Computed values

| formula | space group | case | theory | remark | result |
|---|---|---|---|---|---|
| (100) FeNi3 surface | No. 139 | 7.0 Å thick layer | r²SCAN | - | density of states within about 0.2 eV of the Fermi level 0.855 states/eV per atom; spin polarisation near the Fermi level -66.58 %; largest spin moment on one atom 3.218 μB |
| (110) ordered Hf0.5Ti0.5GeSi surface | No. 22 | 4.3 Å thick layer | optB88-vdW | - | density of states within about 0.2 eV of the Fermi level 0.493 states/eV per atom |
| (11-20) TaSiC2 surface | No. 160 | 9.6 Å thick layer | r²SCAN | - | density of states within about 0.2 eV of the Fermi level 0.202 states/eV per atom |
| CaAl2Ge2 | P-3m1 | (11-20) surface, 6.3 Å film | PBEsol+D3(BJ) | - | density of states within about 0.2 eV of the Fermi level 0.269 states/eV per atom |
| TiAl2 | I41/amd | (001) surface, 6.0 Å film | r²SCAN | - | density of states within about 0.2 eV of the Fermi level 0.384 states/eV per atom |
| (100) ScSrSi4 surface | No. 119 | 8.4 Å thick layer | r2SCAN+rVV10 | doubtful | density of states within about 0.2 eV of the Fermi level 0.363 states/eV per atom |
| osbornite (titanium nitride) | - | - | GGA-PBE | - | density of states within about 0.2 eV of the Fermi level 0.424 states/eV per atom; mean Fermi velocity 7.039 10⁵ m/s |
| (001) MnP-type nickel monosilicide surface | No. 62 | 11.0 Å thick layer | GGA-PBE | - | density of states within about 0.2 eV of the Fermi level 0.380 states/eV per atom |
| (010) Mo2Ti surface | No. 11 | 8.8 Å thick layer | GGA-PBEsol | - | density of states within about 0.2 eV of the Fermi level 1.088 states/eV per atom |
| tetrataenite (FeNi) | - | (110) surface plane, 8.7 Å thick layer | RPBE | - | density of states within about 0.2 eV of the Fermi level 0.841 states/eV per atom; spin polarisation near the Fermi level -60.90 %; largest spin moment on one atom 2.922 μB |
| (100) ordered Zr0.5Ti0.5GeSi surface | No. 5 | 4.4 Å thick layer | r²SCAN | - | density of states within about 0.2 eV of the Fermi level 0.428 states/eV per atom |
| NbNi2In | P4/mmm | - | GGA-PBEsol | - | density of states within about 0.2 eV of the Fermi level 0.738 states/eV per atom; mean Fermi velocity 3.066 10⁵ m/s |